Computed values

According to rMS-RPBEl, a neutral platinum-on-niobium antisite in Nb2PtPd9 (P4/mmm, No. 123) (24-atom cell, from the pure elements) (remark: doubtful: it includes the strain energy of another functional's geometry) has an E_form of 1.73 eV.